compound  space group  case  functional  remark  result  measured
BaPbHf2O6  Pmm2  -  DFT-PBEsol  -  calculated bandgap energy 3.5 eV  -
ordered Rb$_{0.5}$Na$_{0.5}$HO  Pm  +2% biaxial strain in the (001) plane  DFT-r2SCAN  -  volume 17 Å^3/atom  -
In$_3$AsSb$_2$  P3m1  -  DFT-PBEsol  -  mean nearest-neighbour distance 2.737 Å; cell parameter a 4.502 Å; c 22.19 Å; average distance from the In site to its 4 nearest neighbors 2.765 Å  -
ordered In$_{0.5}$Ga$_{0.5}$Se$_{0.5}$Te$_{0.5}$  Ima2  -  MACE-MPA-0 (machine-learned potential)  without LO-TO splitting  top zone-centre optical mode 238 cm^-1  -
MnVAsSb  P3m1  at 6 GPa  DFT-PBEsol  -  magnetization M 0.7 μB/atom  -
LaThRu$_6$B$_4$  P6/mmm  -2% biaxial strain in the (10-10) plane  DFT-PBEsol  -  volume 13 Å^3/atom  -
α-TeO$_2$  -  -  PBE0@PBE  -  calculated bandgap energy 4.6 eV  optical gap 3.75 eV (α)
Li$_4$AlTaO$_6$  Amm2  +3% biaxial strain in the (100) plane  PET-MAD-S 1.6 (machine-learned potential)  -  volume 11 Å^3/atom  -